formula, space group, functional, result
AcAlO3, "Pm-3m, no. 221", G0W0@r²SCAN, "Nv*K* (holes, G_0W_0) 2.3; mh* (G0W0, lightest direction) 1.52 m₀; G0W0 hole effective mass along the heaviest direction 1.52 m₀; assured hole complexity factor (G0W0) 2.3; assured valence-band density of states effective mass in the G0W0 approximation 2.68 m₀"
CaF2 (calcium fluoride), "Fm-3m, no. 225", G0W0@r²SCAN, "Nv*K* (holes, G_0W_0) 7.7; mh* (G0W0, lightest direction) 2.00 m₀; G0W0 hole effective mass along the heaviest direction 2.00 m₀; assured hole complexity factor (G0W0) 7.4; assured valence-band density of states effective mass in the G0W0 approximation 6.71 m₀"
In5As3Se3, "Pmm2, no. 25", G0W0@r²SCAN, "Nv*K* (holes, G_0W_0) 2.3; mh* (G0W0, lightest direction) 0.41 m₀; assured hole complexity factor (G0W0) 2.3; assured valence-band density of states effective mass in the G0W0 approximation 1.87 m₀"
Mg2Sn3O8, "P4_332, no. 212", G0W0@r²SCAN, "Nv*K* (holes, G_0W_0) 1.4; mh* (G0W0, lightest direction) 10.27 m₀; G0W0 hole effective mass along the heaviest direction 10.27 m₀; assured hole complexity factor (G0W0) 1.4; assured valence-band density of states effective mass in the G0W0 approximation 10.19 m₀"